Calculated properties

KNa2MnH5 (I4/mcm) | r2SCAN | net spin moment 0.0 μB/atom
CuCoF6 (C2), double counting: fixed, kelvin: 600 | PBEsol+DMFT at 600 K with a fixed double counting, paramagnetic | maximum single-axis long-lived local moment of the paramagnetic phase from DMFT 3.5 μB | largest equal-time local moment along one axis in DMFT 3.56 μB
AcMn2Al2 (I4/mmm) | r2SCAN | net spin moment 0.0 μB/atom
Na2FeOsO6 (P2_1/c) | r2SCAN | formation energy per atom -1.5 eV per atom
TlBeCl3 (Pnma) | r2SCAN | crystallographic density Dx 4.18 g/cc | energy relative to competing phases 58 meV atom⁻¹ | E_coh per atom 3.40 eV per atom
RbLiP2S6 (C2) | r2SCAN | net spin moment 0.0 μB/atom
Ta2GaC MAX phase | r2SCAN | cell volume per atom 14 Å^3/atom
CeTcFeB6 (Imm2) | PET-OMat, Reuss's bound at 300 K, on a structure that the potential relaxed and DFT didn't | Reuss bulk modulus at room temperature from a machine-learning interatomic potential 231.9 GPa
LiNi3F12 (R3) | r2SCAN+U | largest atomic magnetic moment 2.19 μB | μ0M 0.21 T
Sr2MgIrO6 (I4/m) | HSE06 | theoretical minimum direct energy gap 1.80 eV
SrZn2N2 (P-3m1) | G0W0@r2SCAN | theoretical direct–fundamental quasiparticle gap difference (G₀W₀, electron–hole interaction neglected) 0.00 eV
Zn4TlAs3 (P4/mmm) | r2SCAN+rVV10 | formation energy per atom -0.2 eV per atom